DFT results

Gd,Ge-codoped polar orthorhombic (Pca2_1) Hf0.5Zr0.5O2 with Gd on 6.25% and Ge on 3.12% of the cation sites and compensating vacancies on 1.56% of the O sites, stress-free, one quasi-random Zr15Hf14Gd2GeO63 cell, uniform polarization reversal with the polar and spacer layers swapping roles by DFT-PBEsol (remark: not checked against measurements) -> energy barrier to polarisation reversal, ΔE_b 37.0 meV per formula unit, energy of the polarization-reversed state with respect to the starting state, for a fixed dopant arrangement 21.0 meV per formula unit, ½ΔP on switching, c-axis component 46.6 μC cm⁻²
zinc blende Al0.67Sc0.33N with Zn on 4.17% of the cation sites and Ti on 4.17% of the cation sites, stress-free, one quasi-random Al28Sc16Ti2Zn2N48 cell by HSE06 on r2SCAN+rVV10 geometries (remark: not checked against measurements) -> VBM relative to wurtzite, aligned at the anions 0.22 eV, conduction band edge position relative to the wurtzite conduction band edge, aligned at the anions -0.08 eV
Au_S point defect in suspended monolayer 1T-SnS2 by r2SCAN+rVV10 -> stable charge state at midgap Fermi level 1 e
OH-terminated α-Al2O3(0001) with 15.3 bridging OH nm⁻², band of the antisymmetric Hf-Cl stretch of Cl bonded to Hf (one mode per cell) at the reacting site before the step O-H* + O-HfCl3* → (O)2HfCl2* + HCl (earlier: HfCl4 binds at O-H and loses Cl as HCl), 1.4 nm² cell by DFT-PBEsol (remark: not checked against measurements; less sure, as it couples to atoms that were held) -> absolute IR intensity A per cell (E-field perpendicular to the surface) 3.7 km/mol
aminated (001) monoclinic HfO2 covered by 3.8 bridging NH2 and 3.8 bridging OH per square nanometre, etch step *Hf + *NH2 + HCl(g) → *Hf-Cl + NH3(g) (HCl turning NH2 into NH3), 1.06 nm² cell by r2SCAN+rVV10 (remark: the surface is metastable, as it has a lower form) -> Hf-Cl distance of the newly formed bond in the product 2.53 Å
AlN (wurtzite), B content 25% of cation sites, stress-free, one quasi-random Al36B12N48 cell by DFT (LDA) (remark: the same calculation in r2SCAN+rVV10 missed its lab check) -> thickness-mode electromechanical coupling coefficient kt² 2.9 %
2-atom Ir cluster on the β-Si3N4(10-10) surface terminated by 4.5 NH2 and 4.5 NH per nm², lowest form found, unreacted with the surface by DFT-PBEsol (remark: the same calculation in r2SCAN+rVV10 missed its lab check; a lower flat form between the capping groups may have been missed; rests on an intact structure that is metastable against reacting with the surface) -> excess energy per atom relative to the bulk metal 4.22 eV, per-atom atomization energy of the supported cluster, to free atoms and the bare surface 4.16 eV
decomposition of surface-bound CHOH to surface-bound COH and hydrogen adatom on W(110) by rev-vdW-DF2 (remark: this method missed its lab check) -> forward barrier E_a,fwd, referenced to the adsorbed reactant 0.20 eV
gas-phase dissociative ionization e⁻ + PH2(OSiMe3) → PH(OSiMe3) + H⁺ + 2 e⁻ by CCSD(T)//ωB97X-D3(BJ) (remark: not checked against measurements) -> 0 K thermochemical limit for the reaction 16.85 eV
α-cristobalite SiO2(101) with 4.9 Cl per nm², reaction Cl* + SiMe3(NMe2) → NMe2* + SiMe3Cl (SiMe3(NMe2) = (dimethylamino)trimethylsilane), 1.63 nm² cell, gas at 10 Pa by transition-state theory on r2SCAN+rVV10 (remark: this method missed its lab check on sticking probabilities) -> Arrhenius activation energy at 250 °C, relative to the adsorbed state 1.65 eV, log10 of the prefactor of the reaction from the adsorbed state in s⁻¹ at 250 °C 9.2, log10 of the first-order rate constant for reaction of the adsorbed species, in s⁻¹, at 250 °C -6.7, common logarithm of the rate coefficient for the reverse process (per second) at 250 °C -7.9, log10 of the reactive sticking coefficient at 250 °C -20.4
Pt (Fm-3m, no. 225), in shear on (111) along [11-2], other stresses relaxed by DFT-r2SCAN (remark: a lower, probably false magnetic state was set aside; run without spin, though a magnetic state lies lower at the highest stress) -> lowest Christoffel eigenvalue ρv² over all propagation directions at 4.4% shear strain 5.5 GPa
intermediate in the aqueous cleavage of the Si-N bond of SiH-NH at a corner of the cage Si4(NH)6, whose other corners bear H (a cluster model of silicon nitride) by HF with H3O⁺, 3 further explicit waters, etchant at 1 mol/L, its parts already together, associative path; at this point: adduct by ωB97M-V/SMD//B3LYP-D4 -> Wiberg bond order between the central Si and the leaving N 0.32, IAO net charge q(Si) of the central atom 1.55 e, IAO charge on the leaving N -0.97 e, Wiberg bond index of the newly formed Si–F bond 0.50
gas-phase ion-pair formation e⁻ + InH2(NEt2) → InH(NEt2)⁺ + H⁻ + e⁻ by ωB97M-V//ωB97X-D3(BJ) (remark: not checked against measurements) -> 0 K thermochemical limit for the reaction 8.28 eV
reaction Ru(CH2CHCHCH2)(PhEt)* + O* → Ru(PhEt)* + CH2CHCHCH2O* on Ru(10-15), PhEt: ethylbenzene by rev-vdW-DF2 (remark: this method puts whole depositions too far uphill) -> Δ_rE for separately adsorbed species -0.76 eV
Sc3As2 (Pnma, no. 62), r2SCAN structure, axes b < a < c by DFT-PBEsol -> average Fermi velocity 2.01 ×10⁵ m/s
NbP (I4_1md, no. 109), free-standing (100) slab, 1.17 nm thick,, 7 atomic layers, 300 K, current along [010] by PBEsol on rescaled r2SCAN geometries (remark: not checked against measurements; functionals differ widely on its moments; very sensitive to the Fermi level) -> ballistic conductance per unit width 4.03 G₀/nm, ballistic conductance per unit cross-sectional area 0.269 ×10¹⁵ S/m², ratio of ballistic conductance per cross-sectional area to that of the bulk 4.17, (σ/τ)/(σ/τ)_bulk at equal constant τ 2.10